First-principles data

Formula; Case; Method; Remark; Work function [eV]
γ′-TiCo3 (111) surface; thickness t = 4.1 Å; DFT (PBE); doubtful; 4.18